Computed values

## tetragonal (P42/nmc) HfO2 with La on 6.25% of the cation sites and compensating vacancies on 1.56% of the O sites, with the dopants filling adjacent cation planes in turn, normal to the polar phase's c axis, stress-free, Hf30La2O63 cell
r²SCAN results
remark: the same calculation in r2SCAN+rVV10 missed its lab check; the tetragonal cell is distorted, and is tetragonal only on average
energy difference from the polar Pca2_1 phase, E − E(Pca2_1): 8.6 meV per formula unit

## antipolar HfO2 (orthorhombic, Pbca, No. 61) with site occupancies of 3.12% Gd (cation) and 1.56% F (anion), zero stress, one Hf31GdO63F special quasirandom structure (SQS)
LDA results
remark: not checked against measurements
energy difference from the polar Pca2_1 phase, E − E(Pca2_1): -17.1 meV per formula unit